Computed values

According to DFT-r2SCAN, monoclinic TlZrS$_{2}$F (P2$_{1}$/m) has a field gradient Vzz (F) of 3.34 ×10²¹ V/m² and a field gradient's asymmetry (F) of 0.31.
At the r2SCAN+rVV10 level, RbPu2SbS8 (Cm) shows an electrons per atom (filled shells, Rb 4p) of 6.0, a band centre from the valence band top (filled shells, Rb 4p) of -10.07 eV, an electrons per atom (filled shells, Pu 6d) of 2.4, an electrons per atom (filled shells, Pu 5f) of 5.1, a band centre from the valence band top (filled shells, Pu 5f) of -1.39 eV and an electrons per atom (filled shells, Sb 5s) of 1.8.
According to DFT-r2SCAN, rhombohedral Ba$_{2}$BiTaO$_{6}$ has an electron density of states mass of 1.3 m_e, an effective density of conduction states at 300 K of 3.8e+19 per cm³, a distance to the next conduction band of 0.36 eV, a hole mass of 0.44 m_e, a hole density of states mass of 0.71 m_e and an effective density of valence states at 300 K of 1.5e+19 per cm³.
At the DFT-r2SCAN level, tetragonal Sr$_{2}$Ni$_{3}$CuAs$_{4}$ (P$\bar{4}$m2) shows a bulk modulus of 96 GPa.
At the r2SCAN+rVV10 level, monoclinic KVOBr$_{4}$ (C2) shows a mean Bader basin volume (K) of 20.4 Å³, a mean Bader basin volume (V) of 8.3 Å³, a mean Bader basin volume (O) of 14.7 Å³ and a mean Bader basin volume (Br) of 34.4 Å³.
At the DFT-r2SCAN level, tetragonal YPdZnSi$_{2}$ (I$\bar{4}$m2) shows a volume of 16.8 Å³/atom.
At the r2SCAN+rVV10 level, tetragonal Cu$_{2}$MgI$_{4}$ (P$\bar{4}$2m) shows an electron density of states mass of 0.24 m_e, an effective density of conduction states at 300 K of 3e+18 per cm³, a distance to the next conduction band of 0.72 eV, a hole mass of 1.5 m_e, a hole density of states mass of 3.0 m_e and an effective density of valence states at 300 K of 1.3e+20 per cm³.
According to DFT-r2SCAN, tetragonal EuZn$_{11}$ (I4$_{1}$/amd) has a states at the Fermi level of 0.20 per eV per atom.